Formula, Symmetry, System, Functional, Result
CaMgGeSiN4, I-4, 1 + 1 superlattice, PET-OMat-S (machine-learned potential), elastic constant C44 111.7 GPa; highest zone-centre vibration of the computed cell 803.3 cm⁻¹; Poisson's ratio (Hill average) 0.277; longitudinal speed of sound in a polycrystal 7.525 km/s; transverse speed of sound in a polycrystal 4.179 km/s; elastic Debye temperature 602.7 K
tetragonal MnAg₄ZnAl₂, P4/mmm, -, PET-OMat-S (machine-learned potential), elastic constant C44 50.95 GPa; highest zone-centre vibration of the computed cell 225.1 cm⁻¹; Poisson's ratio (Hill average) 0.370; longitudinal speed of sound in a polycrystal 4.070 km/s; transverse speed of sound in a polycrystal 1.850 km/s; elastic Debye temperature 244.8 K
La2Y2Mg2AlGa, P4mm, 1 + 1 superlattice, PET-OMat-S (machine-learned potential), elastic constant C44 40.03 GPa; Poisson's ratio (Hill average) 0.276; longitudinal speed of sound in a polycrystal 3.958 km/s; transverse speed of sound in a polycrystal 2.203 km/s; elastic Debye temperature 243.0 K
tetragonal MoAs, I4₁md, -, PET-MAD-S 1.6 (machine-learned potential), elastic constant C44 87.85 GPa; Poisson's ratio (Hill average) 0.268; longitudinal speed of sound in a polycrystal 5.768 km/s; transverse speed of sound in a polycrystal 3.247 km/s; elastic Debye temperature 424.8 K
LaPd2SbAs, P4/nmm, -, PET-OMat-S (machine-learned potential), elastic constant C44 13.72 GPa; highest zone-centre vibration of the computed cell 210.4 cm⁻¹; Poisson's ratio (Hill average) 0.405; longitudinal speed of sound in a polycrystal 3.856 km/s; transverse speed of sound in a polycrystal 1.538 km/s; elastic Debye temperature 186.1 K
tetragonal Ba₈PbGeP₂, P4/mmm, 1 + 1 superlattice, PET-OMat-S (machine-learned potential), elastic constant C44 3.51 GPa; Poisson's ratio (Hill average) 0.354; longitudinal speed of sound in a polycrystal 2.633 km/s; transverse speed of sound in a polycrystal 1.253 km/s; elastic Debye temperature 119.8 K
tetragonal SrNiSnGe₂, I4mm, -, PET-OMat-S (machine-learned potential), elastic constant C44 29.23 GPa; Poisson's ratio (Hill average) 0.309; longitudinal speed of sound in a polycrystal 4.063 km/s; transverse speed of sound in a polycrystal 2.137 km/s; elastic Debye temperature 256.2 K
Ir2PtNi, I-4m2, -, PET-OMat-S (machine-learned potential), elastic constant C44 140.3 GPa; highest zone-centre vibration of the computed cell 218.8 cm⁻¹; Poisson's ratio (Hill average) 0.303; longitudinal speed of sound in a polycrystal 4.775 km/s; transverse speed of sound in a polycrystal 2.539 km/s; elastic Debye temperature 351.2 K